DFT (r2SCAN) gives a Zn atom (bonded to 4 O; 2.98 Å from the defect) at interstitial H (charge -1; as a hydroxyl; nearest metals Ga at 2.4 Å, Zn at 2.5 Å, Ga at 2.8 Å, In at 2.8 Å and Zn at 3.0 Å) in amorphous indium gallium zinc oxide with an atomic ratio of In:Ga:Zn = 1:4:1 (remark: such values missed their lab check; a learned potential made the glass; metals trap two of the electrons, and in HSE06 such forms are almost never as stable as charge +1) a QCC C_Q for Zn-67 of -29.8 MHz and an asymmetry parameter η of the electric field gradient tensor of 0.76.
HSE06 on r²SCAN geometries predicts that a Zn atom (bonded to 4 O at 1.90 to 2.13 Å) in amorphous In-Zn-O with In:Zn = 1:3 (melt-quench model no. 5, without defects) (remark: such values missed their lab check; a learned potential made the glass) has a QCC C_Q for Zn-67 of 26.2 MHz.
DFT (r2SCAN) gives a Zn atom (bonded to 5 O at 1.98 to 2.13 Å) in amorphous indium gallium zinc oxide with an atomic ratio of In:Ga:Zn = 3:1:1 (melt-quench model no. 8, without defects) (remark: such values missed their lab check; a learned potential made the glass) a QCC C_Q for Zn-67 of 6.7 MHz and an asymmetry parameter η of the electric field gradient tensor of 0.51.
LAK on r²SCAN geometries predicts that a Zn atom (bonded to 4 O; to 5 O without the defect; 2.95 Å from the defect) at interstitial H (charge -1; as H on metal; nearest metals Zn at 1.7 Å, In at 1.9 Å, In at 2.8 Å, Zn at 2.8 Å and Zn at 2.9 Å) in amorphous In-Zn-O with In:Zn = 1:5 (remark: such values missed their lab check; a learned potential made the glass; usually not the lowest form at this charge) has a QCC C_Q for Zn-67 of 19.0 MHz.
DFT (r2SCAN) predicts that a Zn atom (bonded to 4 O at 1.91 to 2.05 Å) in amorphous In-Zn-O with In:Zn = 5:1 (melt-quench model no. 6, without defects) (remark: such values missed their lab check; a learned potential made the glass) has a QCC C_Q for Zn-67 of 23.7 MHz and an asymmetry parameter η of the electric field gradient tensor of 0.82.
HSE06 on r²SCAN geometries predicts that a Zn atom (bonded to 3 O at 1.84 to 1.96 Å) in amorphous indium gallium zinc oxide with an atomic ratio of In:Ga:Zn = 1:2:1 (melt-quench model no. 8, without defects) (remark: such values missed their lab check; a learned potential made the glass) has a QCC C_Q for Zn-67 of 54.6 MHz.
HSE06 on r²SCAN geometries gives a Zn atom (bonded to 4 O; 3.68 Å from the defect) at an O vacancy holding two H (charge +2; as one H on metal and a hydroxyl; the missing O was bonded to 1 Ga and 3 Zn; nearest metals Ga at 1.7 Å, Zn at 2.1 Å, Zn at 2.3 Å, Zn at 2.9 Å and Ga at 3.4 Å) in amorphous Ga-Zn-O with Ga:Zn = 1:2 (remark: such values missed their lab check; a learned potential made the glass) a QCC C_Q for Zn-67 of 29.9 MHz.
HSE06 on r²SCAN geometries predicts that a Zn atom (bonded to 4 O; 4.00 Å from the defect) at an O vacancy (charge 0; the missing O was bonded to 2 In, 1 Ga and 1 Zn; nearest metals In at 1.7 Å, Ga at 1.8 Å, In at 2.7 Å, Zn at 2.7 Å and Ga at 3.6 Å) in amorphous indium gallium zinc oxide with an atomic ratio of In:Ga:Zn = 3:1:2 (remark: such values missed their lab check; a learned potential made the glass) has a QCC C_Q for Zn-67 of -14.2 MHz.
LAK on r²SCAN geometries gives a Zn atom (bonded to 4 O; 2.42 Å from the defect) at interstitial H (charge +1; as a hydroxyl; nearest metals Zn at 2.4 Å, In at 2.6 Å, Zn at 2.8 Å, In at 2.9 Å and In at 2.9 Å) in amorphous In-Zn-O with In:Zn = 2:1 (remark: such values missed their lab check; a learned potential made the glass) a QCC C_Q for Zn-67 of 22.0 MHz.
HSE06 on r²SCAN geometries predicts that a Zn atom (bonded to 4 O; to 5 O without the defect; 3.81 Å from the defect) at an O vacancy holding one H (charge +1; as H on metal; the missing O was bonded to 3 In and 2 Zn; nearest metals Zn at 1.9 Å, In at 2.1 Å, In at 2.5 Å, In at 2.7 Å and Zn at 2.7 Å) in amorphous In-Zn oxide (In:Zn = 1:2) (remark: such values missed their lab check; a learned potential made the glass) has a QCC C_Q for Zn-67 of 22.9 MHz.
DFT (r2SCAN) predicts that a Zn atom (bonded to 4 O; 3.40 Å from the defect) at an O vacancy with one H 2.2 Å away (charge -1; as H on metal; the missing O was bonded to 1 In, 1 Ga and 2 Zn; the metals nearest to the vacant site are Zn at 1.4 Å, Ga at 1.5 Å, Zn at 2.0 Å, In at 2.4 Å and Zn at 3.4 Å) in amorphous indium gallium zinc oxide with an atomic ratio of In:Ga:Zn = 4:2:3 (remark: such values missed their lab check; a learned potential made the glass; it may ionize in a larger cell; metals trap two of the electrons, and in HSE06 such forms are almost never as stable as charge +1) has a QCC C_Q for Zn-67 of 7.7 MHz and an asymmetry parameter η of the electric field gradient tensor of 0.05.
HSE06 on r²SCAN geometries gives a Zn atom (bonded to 4 O; to 5 O without the defect; 2.99 Å from the defect) at an O vacancy holding one H (charge +1; as H on metal; the missing O was bonded to 2 In and 2 Zn; nearest metals Zn at 2.0 Å, In at 2.3 Å, In at 2.3 Å, Zn at 3.0 Å and Zn at 3.1 Å) in amorphous indium gallium zinc oxide with an atomic ratio of In:Ga:Zn = 2:1:3 (remark: such values missed their lab check; a learned potential made the glass) a QCC C_Q for Zn-67 of -17.2 MHz.